compound, system, functional, remark, potential energy V (zero for the slab at rest with the projectile far away) [eV]
bare W(110), "one impact of a neutral 25 eV Ar atom, incident along the normal, aimed at a point 0.1 Å from the highest W atom, on a line that passes 0.10 Å from W at the top and 1.48 Å from W 2.1 Å below the top, slab at 0 K, at the moment of the greatest force on the projectile", r2SCAN+rVV10 on r2SCAN geometries, "not checked against measurements; one trajectory, not a mean", 21.21
"Br/Si(100)-(2×1) (two Br per dimer, one on each atom)", "one impact of a neutral 35 eV Ar atom, incident along the normal, aimed at a point 0.1 Å from the middle of the widest gap between the top atoms, on a line that passes 1.90 Å from Si 1.2 Å below the top and 0.15 Å from Si 2.5 Å below the top, slab at 0 K, at the moment of the greatest force on the projectile", RPBE on r2SCAN geometries, "not checked against measurements; one trajectory, not a mean", 18.64
clean Pt(111), "one impact of a neutral 4 eV Xe atom, incident axis tilted 45° from the surface normal, two top-layer Pt atoms 1.69 and 0.41 Å off axis, slab T = 0 K, at the time step of largest force on the projectile", PBEsol on r2SCAN geometries, "not checked against measurements; one trajectory, not a mean", 1.01
bare monoclinic HfO2(-111), "one impact of a neutral 25 eV Cl atom, incident along the normal, on a line that passes 0.80 Å from O 1.2 Å below the top and 1.59 Å from Hf 1.2 Å below the top, slab at 0 K, at the moment of the greatest force on the projectile", PBEsol on r2SCAN geometries, "not checked against measurements; one trajectory, not a mean", 11.60